First-principles data

crystal, symmetry, system, theory, result
Sn3Pt2, P63/mmc, "Ge_Pt, with 25% germanium", hybrid DFT (HSE06), N(E) within ~0.4 eV of EF 0.343 states/eV per atom
SnGaMg14, P-6m2, "Va_Mg (q = 0) (next to 1 Ga, 10 Mg and 1 Sn), cell size N_atoms = 32", DFT (LDA), N(E) within ~0.4 eV of EF 0.424 states/eV per atom
Ru3CoSc4C8, I-42m, -, TASK, N(E) within ~0.4 eV of EF 0.399 states/eV per atom
PtCo2Ni2Fe11, P1, two solute atoms near each other, DFT (r2SCAN), N(E) within ~0.4 eV of EF 0.606 states/eV per atom; near-EF spin polarization -57.10 %; net magnetic moment of the simulation cell (spin only) 36.58 Bohr magnetons; largest on-site spin moment 3.004 Bohr magnetons
CoMnP6, C2/m, "Co_Mn (q = 0), cell size N_atoms = 32", hybrid DFT (HSE06), N(E) within ~0.4 eV of EF 0.051 states/eV per atom; near-EF spin polarization -77.67 %; net magnetic moment of the simulation cell (spin only) 5.959 Bohr magnetons; largest on-site spin moment 2.245 Bohr magnetons
In2AgAu9, P4/mmm, "In_i (q = 0), cell size N_atoms = 24", DFT (r2SCAN), N(E) within ~0.4 eV of EF 0.302 states/eV per atom
Al3La4O10, I4/mmm, -, r2SCAN+D3(BJ)-ATM, N(E) within ~0.4 eV of EF 0.150 states/eV per atom
Pd3Cu2AuPt2, C2/m, -, DFT (r2SCAN), N(E) within ~0.4 eV of EF 0.844 states/eV per atom